First-principles data

HISS + one-dimensional multiphonon theory with HSE06 coupling predicts that As substituting for Hf in monoclinic HfO2 (net magnetization 1 μB (q = -2), 0 μB (q = -3)) (remark: one charge is never the lowest (negative U); the same atoms are lower as another defect; such values missed their lab check badly, and real capture can be far faster) has a σ_n(T = 300 K) for direct multiphonon capture of an electron at a defect of charge -2 of 3.1e-19 cm².